CaPb4S5 (space group Immm), (100) surface, 8.3 Å film by HSE => ionization potential 4.87 eV